Computed values

When Ag2UO4 in Cmmm is calculated with DFT-PBEsol, the lowest optical phonon at the zone centre (negative if imaginary) is -29.34 cm⁻¹.

When Ag₃F₇Mn in Cm, monoclinic is calculated with PET-OMat-S (machine-learned potential), the lowest optical phonon at the zone centre (negative if imaginary) is 38.07 cm⁻¹.